DFT results

Ir (Fm-3m), (111) cleavage through a layer of substitutional Ca on Ir sites, 3.91 Ca atoms/nm² (1 per 4 primitive in-plane cells), charge-neutral supercell, cleavage plane between atomic layers 2.22 Å apart, Ca in the crystal prior to cleavage | r2SCAN | Bader charge of Ca 1.21 e | shortest Ca-Ir distance 2.718 Å | expansion normal to the sheet 0.15 Å
Si monovacancy near the interface between Al2O3 and Si(001), 0.2 Å into the Si from interface 1, the upper (001) face of Si against Al2O3, at a site bonded to 2 O + 2 Si | HSE06 (remark: one site in one model; one charge is only metastable; includes a wider rearrangement of the stack; the carrier is trapped on other atoms nearby; its rebonding leaves an atom further out short of a bond; not converged with the cell's size; this method missed its lab check; includes rebonding) | vertical level above valence band of Si (charge -2 to -1) 0.75 eV | relaxation energy after the vertical transition (charge -2 to -1) 0.71 eV | mass-weighted displacement ΔQ between the charge states (-1/-2) 27.4 amu^½ Å
TiSi (Pnma), Mo in solid solution, rich limits from the elemental reference phases or the onset of spontaneous vacancy formation, neglecting secondary compound phases | r2SCAN (remark: not checked against measurements) | equilibrium activation energy of diffusion as an interstitial, from its most stable site (Ti-rich) 5.18 eV | equilibrium activation energy of diffusion as an interstitial, from its most stable site (Si-rich) 6.79 eV
BN (F-43m), C on N's site next to a vacancy of N, charge +1, spin 1/2, about Cs symmetry, nucleus: B with 4 N at 1.55 to 1.60 Å, 2.41 Å from the atom with the most spin | HSE06 | quadrupole coupling eQVzz/h of ¹¹B 0.66 MHz | field-gradient asymmetry η 0.21 | net spin on the atom (in its Voronoi cell) 0.007 electrons | net s spin on the atom (in its PAW sphere) 0.001 electrons | net p spin on the atom (in its PAW sphere) 0.004 electrons
Ru (P63/mmc), Cl-O pair (Cl off-centre on a vacant Ru site and interstitial O), 96-site supercell, 2.18 Å apart, sharing no host neighbours, Cl beside 3 Ru, O beside 3 Ru | r2SCAN | shortest O-Ru distance 1.90 Å
zinc-blende GaAs, H in an interstitial position complexed with As-site S, charge +1, spin 1/2, about C3v symmetry, nucleus: As with 4 Ga at 2.42 to 2.45 Å, 4.57 Å from the atom with the most spin, mean of 3 alike | r²SCAN on HSE06 geometries (remark: this charge is never the stable one) | quadrupole coupling eQVzz/h of ⁷⁵As 7.31 MHz | net spin on the atom (in its Voronoi cell) 0.041 electrons
amorphous In-Ga-O with In:Ga = 2:1, O atom (bonded to 1 In and 2 Ga; 3.98 Å from the defect) at an O vacancy holding two H (charge +2; as one H on metal and a hydroxyl; the missing O was bonded to 1 In and 2 Ga; nearest metals Ga at 1.8 Å, Ga at 2.0 Å, In at 2.6 Å, In at 3.3 Å and In at 3.3 Å) | HSE06 on r²SCAN geometries (remark: such values missed their lab check; a learned potential made the glass; includes a lasting rearrangement of the glass) | quadrupole coupling C_Q of ¹⁷O 4.52 MHz
lone zirconium atom on a free-standing one-layer InSe membrane with one missing Se atom in the top face | HSE06+rVV10 on r²SCAN+rVV10 geometries (remark: not checked against measurements; leaving the opening costs more) | barrier to pass through the sheet from its deepest site 1.78 eV